Computed values

r2SCAN gives Hf₂TaAg (P4/mmm) a 5d orbital population per Hf atom (occupied states) of 3.1, an occupied Hf 5d band centre relative to EF of -1.95 eV, a 5d orbital population per Ta atom (occupied states) of 3.9, an occupied Ta 5d band centre relative to EF of -2.02 eV, a 4d orbital population per Ag atom (occupied states) of 9.7 and an occupied Ag 4d band centre relative to EF of -5.58 eV. r2SCAN predicts that Zr4SnGeC2 (P-6m2) has an elastic stiffness C11 of 257 GPa, an elastic stiffness C12 of 75.1 GPa, an elastic stiffness C13 of 95.8 GPa, an elastic stiffness C33 of 264 GPa and an elastic stiffness C44 of 101 GPa. r²SCAN+rVV10 predicts that BiCdSe₂I (C2/m) has a magnitude of e²qQ/h at the I site of 390 MHz and an I NQR frequency ν_NQR (highest line) of 117 MHz. r2SCAN gives LaCoNi₄ (Cmmm) a 3d orbital population per Ni atom (occupied states) of 8.8 and an occupied Ni 3d band centre relative to EF of -1.98 eV.